[harmonic transition-state theory on r²SCAN+rVV10//rev-vdW-DF2] dissociation of adsorbed O2 into 2 O adatoms on Ru(0001) at a Cp coverage of 1.3 nm⁻², surface cell area 1.59 nm² (remark: the same calculation in rev-vdW-DF2 missed its lab check on clean surfaces' barriers): log10 of the backward rate constant in s⁻¹ (300 °C, per site at unit coverages) = -21.4